Computed values

Crystal	System	Method	Remark	Shortest titanium–oxygen distance for 6-coordinate titanium [Å]	Longest Ti-O distance for 6-coordinate Ti [Å]	Ti–Cl bond length at 6-coordinated Ti [Å]
NbOI2-structured monolayer TiOCl2	structural relaxation initialized in a polar state	r2SCAN+rVV10	not checked against measurements; another form is lower than the polar one	1.68	2.06	2.42